Q: What does DFT-PBEsol give for the (010) surface of RhZn2Ga (P21/m) (6.2 Å film)?
A: The E<sub>vac</sub> − E<sub>F</sub> is 4.64 eV.

Task: estimate the DFT-r2SCAN result for ordered PbS<sub>0.25</sub>Se<sub>0.5</sub>Te<sub>0.25</sub> (R3m, no. 160).
Answer: lattice parameter a 4.395 Å and length of lattice vector c 43.02 Å

Q: What does HSEsol give for ordered Cd<sub>0.125</sub>Zn<sub>0.875</sub>O (Pmm2, no. 25)?
A: The computed largest spacing between adjacent energy levels near the Fermi level is 1.976 eV and the computed E<sub>LUMO</sub> − E<sub>HOMO</sub> is 1.976 eV.

Q: What does HLE17 give for ordered CsCl<sub>0.75</sub>Br<sub>0.25</sub> (I4/mmm, no. 139)?
A: The CBM effective mass is 0.48 m_0.

Task: estimate the DFT-PBEsol result for a (001)-oriented Pd<sub>8</sub>InSn<sub>2</sub> surface (Immm, no. 71) (18.2 Å thin film).
Answer: E<sub>vac</sub> − E<sub>F</sub> 4.82 eV

Q: What does DFT-r2SCAN give for a neutral vacancy on the S sublattice in ordered ZnS<sub>0.25</sub>Te<sub>0.75</sub> (P1, no. 1) (supercell size: 32 atoms)?
A: The average outward relaxation of the first-neighbor shell around the defect is 0.062 Å and the largest host-atom relaxation distance is 0.721 Å.

Task: estimate the PET-OMat-S (machine-learned potential) result for a neutral H interstitial in KNiAu<sub>3</sub>C<sub>6</sub>N<sub>6</sub> (P312, no. 149) (34-atom cell, μ<sub>i</sub> = μ<sub>i</sub>(pure element)).
Answer: ΔE<sub>f</sub> 0.25 eV

Q: What does HISS+SOC give for a (010)-oriented Na<sub>2</sub>PtS<sub>2</sub> surface (Immm, no. 71) (13.2 Å thin film)?
A: The IP is 5.77 eV.

Q: What does HISS+SOC give for the (11-20) surface of MgBiO3 (R-3) (11.1 Å film)?
A: The E<sub>vac</sub> − E<sub>CBM</sub> is 4.29 eV.

Q: What does DFT-PBEsol give for a (11-20)-oriented LaCrAs<sub>2</sub> surface (R-3m, no. 166) (8.0 Å thin film)?
A: The net spin moment is 0.72 μB/atom.

Task: estimate the DFT-HSE06 result for a (010)-oriented Pt<sub>5</sub>Al surface (Cmmm, no. 65) (5.8 Å thin film).
Answer: computed electronic band gap 0.00 eV

Task: estimate the DFT-r2SCAN result for a (100)-oriented Co<sub>2</sub>Pt<sub>2</sub>Cu<sub>3</sub> surface (C2/m, no. 12) (10.2 Å thin film).
Answer: average nearest-neighbor distance 2.527 Å, height difference between the highest and lowest nuclei in the film 9.444 Å and minimum interatomic distance 2.466 Å

Task: estimate the DFT-HSE06 result for SbGaO<sub>3</sub> (Cm, no. 8).
Answer: cell volume per atom 13.2 Å³/atom

Task: estimate the DFT-HSE06 result for a (11-20)-oriented Ti<sub>4</sub>C<sub>2</sub>SbP surface (P-6m2, no. 187) (4.8 Å thin film).
Answer: E<sub>vac</sub> − E<sub>F</sub> 4.15 eV

Q: What does HSEsol give for a neutral Pt vacancy (next to 2 Au and 10 Pt) in Pt3Au (Pmmm) (32-atom cell)?
A: The mean density of states in a window of roughly ±0.4 eV centred on E<sub>F</sub> is 0.827 states/eV per atom.

Q: What does DFT-HSE06 give for a neutral Fe-on-Ge antisite (6-fold site) in CuFe2Ge2 (Pmma) (30-atom cell)?
A: The mean density of states in a window of roughly ±0.4 eV centred on E<sub>F</sub> is 0.273 states/eV per atom, the spin polarization around the Fermi energy is -22.11 %, the net spin magnetization integrated over the cell is 33.3 μ_B and the largest atomic spin magnetic moment is 3.357 μ_B.

Task: estimate the r2SCAN+D3(BJ) result for Cu<sub>2</sub>MoCl<sub>6</sub> (R-3, no. 148).
Answer: lattice parameter a 6.203 Å, length of lattice vector c 17.37 Å, theoretical density 3.750 g cm⁻³, average nearest-neighbor distance 2.233 Å and average interlayer distance d 5.790 Å

Q: What does vdW-DF give for Ta on the Sc site in Sc<sub>4</sub>Os<sub>7</sub>Ge<sub>6</sub> (Im-3m, no. 229) (1/8 substitution) (remark: doubtful: it includes the strain energy of another functional's geometry)?
A: The energy of substitution is 1.09 eV.

Task: estimate the DFT-PBEsol result for Sr2Pd4Zn3Al (P-4m2).
Answer: mean density of states in a window of roughly ±0.4 eV centred on E<sub>F</sub> 0.398 states/eV per atom

Q: What does HISS give for the (100) surface of LaZnAl (Pnma) (11.5 Å film)?
A: The E<sub>vac</sub> − E<sub>F</sub> is 4.15 eV.

Q: What does WC give for Y2Al (Pnma)?
A: The mean density of states in a window of roughly ±0.4 eV centred on E<sub>F</sub> is 0.941 states/eV per atom.

Task: estimate the DFT-HSE06 result for a neutral vacancy on the F sublattice (site 2 of 3) in MgAuF<sub>5</sub> (P-1, no. 2) (supercell size: 28 atoms) (remark: doubtful).
Answer: computed largest spacing between adjacent energy levels near the Fermi level 2.855 eV

Q: What does DFT-r2SCAN give for a neutral vacancy on the Se sublattice (site 1 of 2) in ordered CdS<sub>0.375</sub>Se<sub>0.375</sub>Te<sub>0.25</sub> (Pm, no. 6) (supercell size: 32 atoms)?
A: The computed largest spacing between adjacent energy levels near the Fermi level is 1.454 eV and the computed E<sub>LUMO</sub> − E<sub>HOMO</sub> is 1.454 eV.

Task: estimate the DFT-HSE06 result for a (001)-oriented Sc<sub>6</sub>Rh<sub>5</sub>Ge surface (Immm, no. 71) (20.5 Å thin film).
Answer: computed electronic band gap 0.00 eV

Q: What does DFT-r2SCAN give for a (11-20)-oriented Sc<sub>2</sub>AsSe surface (R-3m, no. 166) (3.8 Å thin film)?
A: The average nearest-neighbor distance is 2.577 Å, the height difference between the highest and lowest nuclei in the film is 2.356 Å and the minimum interatomic distance is 2.571 Å.

Q: What does DFT (LDA) give for a neutral vacancy on the Cs sublattice in CsBiSTe (R3m, no. 160) (28-atom cell, μ<sub>i</sub> = μ<sub>i</sub>(pure element)) (remark: doubtful: it includes the strain energy of another functional's geometry)?
A: The ΔE<sub>f</sub> is 3.15 eV.

Task: estimate the DFT-PBEsol result for Co<sub>5</sub>Ag<sub>3</sub> (P1, no. 1).
Answer: lattice parameter a 2.628 Å, lattice constant b 4.596 Å and length of lattice vector c 8.930 Å

Task: estimate the optPBE-vdW result for NiCuIn3 (P3m1).
Answer: mean density of states in a window of roughly ±0.4 eV centred on E<sub>F</sub> 0.280 states/eV per atom

Q: What does DFT-PBEsol give for a (010)-oriented ScCoP surface (Pnma, no. 62) (9.3 Å thin film)?
A: The E<sub>vac</sub> − E<sub>F</sub> is 4.01 eV.

Q: What does rMS-RPBEl give for a (10-10)-oriented HfZr<sub>2</sub> surface (P6/mmm, no. 191) (8.6 Å thin film)?
A: The mean density of states in a window of roughly ±0.2 eV centred on E<sub>F</sub> is 1.265 states/eV per atom.

Q: What does DFT-PBEsol give for CsVSe2 (C2/c)?
A: The lowest zone-center optical phonon frequency (negative if imaginary) is 38.26 cm⁻¹.

Task: estimate the DFT-HSE06 result for La substituting for Sr in SrCa2Ga2 (P4/mbm) (1 in 6) (remark: doubtful).
Answer: energy of substitution -0.09 eV